Calculated properties

Q: What does Stillinger-Weber (force field) give for ordered ZnTe0.75S0.25 (P-43m)?
A: The energy of mixing from ZnS and ZnTe in the F-43m structure is 27.16 meV/atom.

Task: estimate the HSE06 result for a (010)-oriented V2NiO6 surface (Amm2) (film 8.0 angstroms in thickness).
Answer: electron affinity 6.3 eV

Task: estimate the sX-LDA result for a (100)-oriented Bi3SbS6 surface (Cmc2_1) (film 10.9 angstroms in thickness) (remark: doubtful: the cells may differ in a second way, such as a distortion that only some of them made, so their differences needn't come from the stated change).
Answer: ionization energy 5.7 eV

Q: What does r2SCAN give for the (010) surface of YPdGa2 (Cmcm) (10.0 Å film)?
A: The mean distance to the nearest neighbour is 2.672 Å, the distance between the film's outermost nuclei is 8.034 Å and the shortest distance between two atoms is 2.536 Å.

Q: What does LDA give for a (010)-oriented ordered In0.25Al0.75Sb surface (Cm) (film 11.1 angstroms in thickness)?
A: The electron affinity is 4.2 eV.

Q: What does PBEsol+DMFT give for a neutral vacancy on the Mg sublattice (V_Mg) (site 1 of 2) in TiMg7H16 (Fm-3m) (supercell size: 24 atoms)?
A: The largest lasting moment of a d shell in the paramagnet is 0.798 μB and the largest instantaneous moment of a d shell is 1.665 μB.

Task: estimate the WC result for S substituting for Br in a sheet of LaBr2 (1 in 24).
Answer: calculated gap between filled and empty levels 0.000 eV

Q: What does r2SCAN+SOC give for a (10-10)-oriented AlPdTi surface (P6_3/mmc) (film 7.7 angstroms in thickness)?
A: The work function is 4.8 eV.

Task: estimate the r2SCAN result for the (110) surface of RhNi4Al5 (P4/mmm) (6.1 Å film).
Answer: mean distance to the nearest neighbour 2.448 Å, distance between the film's outermost nuclei 4.309 Å and shortest distance between two atoms 2.371 Å

Task: estimate the PBEsol result for a (001)-oriented BiSn5Mg6 surface (Immm) (film 14.5 angstroms in thickness).
Answer: density of states within about 0.2 eV of the Fermi level 0.440 states/eV per atom

Task: estimate the r2SCAN result for a neutral Nb-on-Se antisite (Nb_Se) (site 2 of 3) in a sheet of Mo3Nb2S7Se3 (30-atom supercell, referenced to the pure elements).
Answer: formation energy 3.1 eV

Q: What does HSE06 give for a (010)-oriented orthorhombic Cr2B surface (film 3.6 angstroms in thickness) (remark: doubtful: it includes the strain energy of another functional's geometry)?
A: The surface energy is 3.6 J/m².